Simulation summary

compound & symmetry & system & experiment & theory & AFM transition temperature T_N from linear-response J_ij [K] \\
\hline
nickel monoxide & P63/mmc & transition: Néel & NiO (NaCl type, Fm-3m): Néel temperature 525 K & r²SCAN linear response, Monte Carlo & 456 \\
IrO2F2 & Cc & transition: Néel & - & r²SCAN linear response, Monte Carlo & 106 \\
FeMnSc2Si2 & Pmc21 & transition: Néel & - & r²SCAN linear response, Monte Carlo & 444 \\
Fe4Cu3LaO12 & Im-3 & - & Néel temperature 370 K (perovskite, approximate) & r²SCAN linear response, Monte Carlo & 566 \\
Li4Ni3Fe4O11 & Imm2 & transition: Néel & - & r²SCAN+U linear response, Monte Carlo & 495 \\
CaFe2Se4 & Cccm & - & - & r²SCAN linear response, Monte Carlo & 527 \\
PdFeKF6 & Pmmm & - & - & r²SCAN linear response, Monte Carlo & 646 \\
BaFe2O4 & Ama2 & transition: Néel & BaFe2O4 (orthorhombic, Cmc21): Néel temperature 880 K & r²SCAN linear response, Monte Carlo & 1020 \\